Calculated properties

Formula  Symmetry  System  Method  Remark  Result
Ga2O3 with an amorphous structure  -  O atom (neighbours Ga at 1.89 Å (which has 3 O), Ga at 1.89 Å (4 O), Ga at 1.97 Å (5 O); 2.98 Å from the defect) at an O vacancy holding one H (charge 0; as H on metal; the missing O was bonded to 3 Ga; nearest metals Ga at 1.8 Å, Ga at 2.3 Å, Ga at 2.8 Å, Ga at 3.1 Å and Ga at 3.6 Å)  LAK on r2SCAN geometries  not checked against measurements; a learned potential made the glass; this form is never the stable one in HSE06  ¹⁷O isotropic hyperfine coupling constant -73.0 MHz; oxygen-17 principal hyperfine parameter A of smallest magnitude -59.0 MHz; intermediate-magnitude ¹⁷O A-tensor principal component -59.0 MHz; principal ¹⁷O hyperfine coupling constant of largest magnitude -101 MHz
Os  P63/mmc  Be migration by the vacancy mechanism, on Os's site, paired with a vacancy of Os  RPBE on r2SCAN geometries  not checked against measurements  3D migration barrier 2.27 eV; maximum saddle-point energy of the dopant-moving jumps, with the lowest dopant–vacancy pair as zero 0.49 eV; solute–vacancy binding enthalpy at 0 K (positive when the pair is bound) 0.25 eV
Ru diffusion along the Σ3 (112)[1-10] symmetric tilt grain boundary in bcc Mo  -  -  DFT-PBEsol  the same calculation in r2SCAN missed its lab check  segregation energy relative to the most stable site in bulk Mo (negative = favourable) -0.42 eV
hafnon (hafnium(IV) silicate)  -  N_O–N_O center, charge -1, spin 1/2, about C1 symmetry, nucleus: N with 1 Si at 1.65 Å and 2 Hf at 2.03 to 2.19 Å, part of the defect, 2.74 Å from the atom with the most spin  r2SCAN on HSE06 geometries  this charge is never the stable one; in a test radical the isotropic part was over 25% off the all-electron value  isotropic hyperfine parameter A_iso of ¹⁴N 15.8 MHz; ¹⁴N dipolar HFCC A_dip (A∥ = A_iso + 2A_dip) 8.97 MHz
MoO2Cl2* → MoO2Cl* + Cl* on H-precovered, Si-terminated tetragonal MoSi2(112) (7.3 H/nm²)  -  slab area 1.24 × 10⁻¹⁴ cm² per cell  harmonic transition-state theory on RPBE//rev-vdW-DF2  the surface itself rearranges; the layer rearranges into a higher form than its reference, and a lower one may exist; may be too fast, as any rise to the separated fragments isn't counted  log10 γ (reaction probability per gas-phase collision with the surface, no blocking by the layer, 300 °C) -0.1
monolayer SnSiTe2 in the SnS structure, Si and Te on top, Sn and Te at the bottom  -  in a form that is relaxed from a start with the two planes slid opposite ways, and the metals close together between the chalcogens, on the polar form's lattice  r2SCAN+rVV10  not checked against measurements  energy relative to the polar phase -306.05 meV per 4-atom cell
HfZrO4  Pc  Al on Hf's site next to Y on Zr's site, polar orthorhombic phase, Hf and Zr in alternate (001) planes, charge -2, atom: O with 1 Al at 1.86 Å, 1 Hf at 2.07 Å and 1 Y at 2.32 Å, 1.9 Å from the defect  PBEsol ΔSCF on r2SCAN geometries  such values missed their lab check  O 1s core-level shift relative to the same site in the perfect crystal -0.66 eV; O 1s core-level binding energy shift relative to the average over O sites in the perfect crystal -0.89 eV
interstitially incorporated B in amorphous TiN  -  relaxed from the largest voids, site-averaged  PBEsol on r2SCAN geometries  not checked against measurements; a learned potential made the glass; an estimate, as the glass settled further at some sites  heat of solution relative to bulk B 0.38 eV
SiGe (F-43m) with Be on 6.25% of the Ge sites (1.5×10²¹ cm⁻³)  -  ordered alloy, periodic array of neutral dopants, at the undoped r2SCAN lattice, site symmetry -43m  DFT (r2SCAN)  not checked against measurements  mean bond distance between the beryllium atom and its first neighbours 2.237 Å; displacement of the Be atom from its ideal lattice site 0.00 Å; mean undoped-host bond length at the substitution site 2.402 Å
orthorhombic (Pca2_1) Hf0.5Zr0.5O2(111) ferroelectric capacitor with Ru(0001) electrodes at zero bias  -  6 cation layers thick, ordered cation sublattice, hcp Ru matched to the film's in-plane cell, single-domain model with abrupt interfaces, polarization taken relative to cubic fluorite, Ta-substituted first electrode plane at the top interface, polarization pointing away from that interface  PBEsol with a finer k-mesh on r2SCAN+rVV10 geometries  the same calculation in HSE06 missed its lab check; an electrode reconstructed  Schottky barrier for electrons ΦBn (P away from the contact) 1.04 eV; electron SBH at the interface on the head side of the polarization vector 1.74 eV; hole injection barrier at the electrode from which the polarization points away 2.97 eV; Schottky barrier for holes ΦBp (P toward the contact) 2.27 eV
cubic InAl3P4  P-43m, cubic  Zr_Al, atomically ordered alloy, each species in equilibrium with its pure elemental phase  r2SCAN with HSE06 band edges  not checked against measurements  defect formation energy at mid-gap 0.46 eV; thermodynamically stable charge state at EF = E_VBM + Eg/2 1 e
transition state of the gas-phase ligand exchange Ni(CH2CHCH2)Cp + SiH2I2 → NiCpI + SiH2ICH2CHCH2  -  along the triplet reaction coordinate  ωB97X-D3(BJ)  -  r(Si–C) for the bond being formed 2.44 Å; Mayer bond index for the forming Si-C bond 0.42
Zn/Hf co-doped rocksalt Al0.67Sc0.33N with 4.17% Zn and 4.17% Hf on the cation sites  -  zero stress, one Al28Sc16Hf2Zn2N48 special quasirandom structure (SQS)  r2SCAN+rVV10  this method missed its lab check  total energy difference with respect to the wurtzite phase 91.5 meV per formula unit
hexagonal gallium mononitride  -  In_Ga–B_Ga center, charge +1, spin 1/2, about C1 symmetry, nucleus: Ga with 4 N at 1.93 to 1.95 Å, 1.93 Å from the atom with the most spin, the higher in isotropic coupling's size of 2 such  DD-PBE0 on HSE06 geometries  the isotropic part lacks core polarization  ⁶⁹Ga isotropic hyperfine coupling -94.9 MHz; anisotropic part (A∥ − a_iso)/2 of the ⁶⁹Ga hyperfine interaction -0.82 MHz
Pd in place of one Si atom 1.9 Å below the Si-terminated PtSi(011) surface  -  axes b < a < c  RPBE on rescaled rev-vdW-DF2 geometries  the same calculation in rev-vdW-DF2 missed its lab check on pure metals  substitutional energy of Pd at the Si site (μ_Pd and μ_Si from the pure solids) 1.02 eV; segregation energy relative to the equivalent site 5.1 Å below the surface (negative if this site is favored) 0.12 eV
hexagonal titanium carbosilicide  P63/mmc, hexagonal  vanadium diffusing by the vacancy mechanism, substituting for Si, as a complex with a vacant Si site  optB86b-vdW on r2SCAN geometries  the same calculation in r2SCAN missed its lab check; diffusion in real samples may be far faster  activation energy of diffusion with equilibrium vacancies, referenced to bulk Si 3.23 eV
adsorbate-free Cu(100)  -  band of the Cu-O stretch of O bonded to Cu and Mo (one mode per cell) at the reacting site after the step MoO2Cl2 → MoO2Cl* + Cl*, computational cell 1.0 nm² in area  DFT-PBEsol  not checked against measurements; the product may have lower forms  IR intensity per cell with the field normal to the surface 0.6 km/mol
clean GaN (11-20) facet  -  neutral B atom on Ga's site, slab model with a 1.14 nm² lateral cell  r2SCAN+rVV10  -  q(B) from Bader partitioning, first atomic layer 2.26 e; second-layer B Bader charge 2.22 e; Bader charge of the B atom in the third atomic layer 2.19 e; q_Bader(B), fourth atomic layer 2.20 e; Bader charge of B in layer 5 2.20 e
near-interface trivalent germanium (two Ge back bonds, one O back bond), Al2O3 on Ge(001)  -  0.3 Å into the Ge from interface 2, the lower (001) face of Ge against Al2O3, total charge 0, reaction: Ge• + H2 → Ge-H + H  RPBE  one path at one site in one model; an end point may not be fully relaxed; not checked against measurements  ΔE(∞), reactants and products each at infinite separation 2.06 eV
hydroxylated monoclinic ZrO2(-111), with 2.3 terminal OH, 2.3 bridging OH and 2.3 H2O per nm²  -  reaction O-H* + WF6 → O-WF5* + HF (first ligand exchange), simulation box cross-sectional area: 1.33 nm2  r2SCAN+rVV10  -  ZPE correction to the pre-reaction adsorption energy 0.10 eV; ZPE correction to the reaction energy from separated reactants to separated products -0.05 eV
amorphous In-Ga-O with In:Ga = 1:1  -  O atom (bonded to 3 In and 1 Ga at 1.89 to 2.30 Å), non-defective cell, melt-quench realization 5  r2SCAN with semicore states  such values missed their lab check; a learned potential made the glass  ¹⁷O quadrupolar coupling constant C_Q 2.27 MHz
interstitial Zr solute atom in hydrogen-containing amorphous silicon nitride (SiN:H, 20% H)  -  q = +4, EF = Eg/2 above the VBM, average of the lowest-energy sites of all cells  r2SCAN+rVV10 on r2SCAN geometries  not checked against measurements; the glass is a bond-switching model  heat of solution relative to bulk Zr 3.87 eV; solution energy relative to a free Zr atom -2.09 eV
amorphous mixed oxide of indium, gallium and zinc in the atomic proportions 1:1:4  -  O atom (bonded to 1 In, 1 Ga and 1 Zn; 3.13 Å from the defect) at an O vacancy holding one H (charge -1; as H on metal; the missing O was bonded to 1 In, 1 Ga and 2 Zn; nearest metals Ga at 1.9 Å, Zn at 2.1 Å, In at 2.4 Å, Zn at 2.6 Å and In at 3.3 Å)  DFT (r2SCAN)  such values missed their lab check; a learned potential made the glass; it may ionize in a larger cell; metals trap two of the electrons, and in HSE06 such forms are almost never as stable as charge +1  ¹⁷O quadrupolar coupling constant C_Q 4.95 MHz; quadrupolar asymmetry parameter ηQ 0.56
bare α-Al2O3(0001)  -  reaction Ta(NtBu)(NEt2)3 → Ta(NtBu)(NEt2)2* + NEt2* (dissociative adsorption), simulation box cross-sectional area: 1.37 nm2  r2SCAN+rVV10  charges from the smooth valence density  total atomic charge from Bader analysis of the atoms that came from the gas, at the TS -0.09 e; Bader net charge of the atoms supplied by the gas, with the products adsorbed -0.14 e